Computed values

LaTe$_{2}$I$_{2}$, isolated sheet by r²SCAN+SOC -> ionization potential 5.9 eV
WMoSe4 (P-6m2) by r²SCAN+rVV10 -> ΔE$_{f}$ -0.7 eV/atom
Al$_{5}$PAs$_{2}$Sb$_{2}$ (Cm) by GGA-PBE -> bulk modulus K 61 GPa
GeSi$_{2}$ (Imm2), P = 2 GPa by GFN1-xTB (tight binding) -> calculated minimum direct band gap 0.653 eV
Fe4Co3Ni (P4/mmm), P4/mmm order with 33% unlike pairs by EAM (force field) -> energy per atom referenced to the Im-3m atomic arrangement 0.129 meV per atom
Pt2AuSn (Fm-3m) by SevenNet-l3i5 (machine-learned potential) -> ΔE$_{f}$ -0.3 eV/atom
PtNi$_{3}$AuZn$_{3}$ (P-4m2), +1.6% equibiaxial strain in (100) by DFT-LDA (remark: doubtful: the average over energy may be far from the value at the Fermi level itself, and can even change the other way) -> near-Fermi-level density of states (DOS, window half-width ≈ 0.2 eV) 0.679 states/eV per atom
HfZrN$_{2}$F$_{2}$ (P-4m2) by PET-MAD-S 1.6 (machine-learned potential) -> average volume per atom 11 A^3/atom
Na$_{2}$FeO$_{3}$ (Cmc2$_{1}$) by SevenNet-0 (machine-learned potential) -> average volume per atom 15 A^3/atom
ZnSnBr$_{6}$, isolated sheet, in the ZnGeBr$_{6}$ lattice by GGA-PBEsol -> calculated minimum direct band gap 2.048 eV
WSSe, sheet by r²SCAN (remark: doubtful) -> ionization potential 6.0 eV
Cs$_{2}$LiGaH$_{4}$F$_{2}$ (C2/m), uniaxial strain ε = +2% along [001] by GGA-PBEsol -> static relative permittivity 10
LiAg$_{6}$Cd (P4/mmm) by GGA-PBEsol (remark: doubtful) -> average nearest-neighbor distance ⟨d$_{NN}$⟩ 2.834 Å, cell parameter along the c axis 8.086 Å, mean distance between the silver site and the 12 closest atoms 2.866 Å
CoS (P6$_{3}$/mmc), P = 2 GPa by DFT-LDA -> near-Fermi-level density of states (DOS, window half-width ≈ 0.2 eV) 0.746 states/eV per atom, avg. Fermi velocity v$_{F}$ 3.168 10⁵ m/s
Nb$_{4}$VN$_{5}$ (P-6m2), +1% equibiaxial strain in (0001) by GGA-PBEsol -> unit-cell edge length a 2.928 Å, cell parameter along the c axis 14.00 Å, mass density 7.870 g/cm³, average nearest-neighbor distance ⟨d$_{NN}$⟩ 2.185 Å, d$_{min}$(Nb–first shell) 2.209 Å, maximum first-shell bond length around niobium 2.218 Å
tetragonal LaC$_{2}$, uniaxial strain ε = -0.8% along [001] by r²SCAN -> lowest zone-center optical phonon frequency (negative if imaginary) 279.3 cm⁻¹